compound, space group, case, theory, remark, result
InGaS2, -, "sheet, +1% biaxial strain in its plane", PBE, -, average electron effective mass 0.22 m_e
YLuO3, P-3m1, -, PET-MAD-S 1.6 (machine-learned potential), -, volume 13.1 Å³ per atom
Ti6NbN7, R-3m, uniaxial [0001] strain of -1.5%, r2SCAN, -, average DOS within approximately ±0.4 eV of the Fermi level 0.416 states/eV per atom
TiSiO4, Cmmm, -1% (001) biaxial strain, r2SCAN, -, volume 9.0 Å³ per atom
Ba3RhNbO7, I4mm, -1.2% (100) biaxial strain, PBEsol, doubtful, average DOS within approximately ±0.4 eV of the Fermi level 0.230 states/eV per atom
ordered Cd0.5Mg0.5Cl2, -, "two-dimensional structure, under an in-plane biaxial strain of +1.6%", PET-MAD-S 1.6+D3(BJ) (machine-learned potential), -, "elastic strain energy 2.925 meV atom⁻¹; average in-plane stress σ2D (+ tensile, − compressive) 0.701 N/m"
InB2AsSb2, I-4m2, -, PET-MAD-S 1.6 (machine-learned potential), -, polycrystalline shear modulus in the Voigt-Reuss-Hill approximation 15.35 GPa; Young's modulus (Voigt–Reuss–Hill average) 41.77 GPa; elastic modulus C11 122.3 GPa; elastic modulus C12 15.75 GPa; elastic modulus C13 27.31 GPa; elastic modulus C33 71.90 GPa
NiAuSn8, C222, +1% (001) biaxial strain, LDA, doubtful, elastic strain energy 2.176 meV atom⁻¹